First-principles data

At the MACE-MPA-0 (machine-learned potential) level, Heusler TiRu2Al shows a volume per atom of 14.3 Å3/atom.